Simulation summary

BLYP predicts that an Au_i× center in La2AuGe (space group P4/mmm, no. 123) (32-atom cell, from the pure elements) (remark: doubtful: it includes the strain energy of another functional's geometry) has a defect formation enthalpy ΔHf of 1.72 eV.
r²SCAN predicts that a neutral Ag vacancy (site 2 of 7) in MgAg14Al (space group Amm2) (32-atom cell, from the pure elements) (remark: doubtful: it includes the strain energy of another functional's geometry) has a defect formation enthalpy ΔHf of 0.71 eV.
MACE-MPA-0 (machine-learned potential) predicts that a V_Rh× center in RhSi2 (space group Cmce, no. 64) (48-atom cell, Si-rich) has a defect formation enthalpy ΔHf of 1.07 eV.
r²SCAN predicts that a Hf_In× center (site 3 of 3) in ScHf4In5 (space group P4/mmm, no. 123) (40-atom cell, from the pure elements) has a defect formation enthalpy ΔHf of 0.43 eV.
N12 predicts that a Sn_Te× center (next to 1 Ca, 3 Pb and 2 Sn) in CaPb2SnTe4 (space group P2/m, no. 10) (32-atom cell, from the pure elements) (remark: doubtful: it includes the strain energy of another functional's geometry) has a defect formation enthalpy ΔHf of 2.17 eV.
r²SCAN gives an Ar_i× center in Ba3Ga2Si2 (space group Immm, no. 71) (35-atom cell, from the pure elements) a defect formation enthalpy ΔHf of 2.25 eV.
GGA-PBEsol predicts that a V_Ni× center (14-fold site) in IrCoNi2Al4 (space group I4mm, no. 107) (32-atom cell, from the pure elements) has a defect formation enthalpy ΔHf of 1.20 eV.
GGA-PBEsol gives a V_W× center (site 1 of 8) in Ta3NbW8 (space group P3m1, no. 156) (36-atom cell, from the pure elements) a defect formation enthalpy ΔHf of 4.19 eV.